At the r2SCAN meta-GGA level, a Zn atom (bonded to 4 O; 3.03 Å from the defect) at interstitial H (charge +1; as a hydroxyl; nearest metals In at 2.4 Å, In at 2.6 Å, Zn at 2.8 Å, Zn at 2.8 Å and Ga at 2.8 Å) in a-InGaZnO4 obtained at a quenching rate of 270 K ps⁻¹ (remark: such values missed their lab check; a learned potential made the glass) shows a QCC C_Q for Zn-67 of 24.6 MHz and a quadrupolar asymmetry parameter ηQ of 0.72.